DFT results

Compound	Symmetry	Case	Method	Remark	Result
In3NP2	Imm2, no. 44	-	r²SCAN	-	a-axis lattice constant 3.950 Å; cell parameter along the b axis 11.96 Å; c lattice constant 5.562 Å
Mg4In2N	I41/amd, no. 141	(110) surface plane, 7.7 Å thin film	GGA-PBEsol	doubtful	DOS within ~0.2 eV of E_F 0.419 states/eV per atom
ordered Cd0.5Hg0.5S0.25Te0.75	Pmm2, no. 25	neutral missing Hg atom (v_{Hg}) (next to 4 Te), 32-atom cell, chemical potentials of the pure elements	r²SCAN	-	E_form 1.93 eV
MgCd2Se3	Imm2	(010) surface, 19.2 Å film	HSE	-	average nearest-neighbor distance ⟨d_NN⟩ 2.592 Å; film thickness measured between the outermost atomic centers 17.42 Å; minimum interatomic distance 2.551 Å
InGa2Al2P5	Cm	(010) surface, 5.9 Å film	GGA-PBEsol	-	CBM depth below vacuum 5.05 eV
Zr6PtPd	Pm-3, no. 200	-	BEEF-vdW	-	DOS within ~0.4 eV of E_F 1.161 states/eV per atom
MgAg2SnSe4	I-42m, no. 121	substitutional As on the Se site (As_{Se}), 12.5% As doping	r²SCAN	doubtful: the moment doesn't fit the electron count, so bands are partly filled on this k-mesh	total magnetization of the cell 0.501 Bohr magnetons; highest spin moment of any atom 0.144 Bohr magnetons
Fe7Co2	P-3m1, no. 164	(10-10) surface plane, 10.3 Å thin film	r²SCAN	-	vacuum work function 4.24 eV